## ZrHf3Si3Ge [Pm]
DFT-HSE06 results
electronic density of states near the Fermi level (within about 0.2 eV): 0.210 states/eV per atom

## Ni-Co-Ru compound Ni2Co3Ru5 [Amm2], Amm2 order with 40% unlike pairs
DFT-PBEsol results
electronic density of states near the Fermi level (within about 0.2 eV): 1.353 states/eV per atom
spin polarisation in the vicinity of the Fermi level: -20.37 %
maximum site-projected spin moment: 1.155 μB
energy measured from that of the Amm2 ordering with an unlike-pair fraction of 60%: 6.006 meV atom⁻¹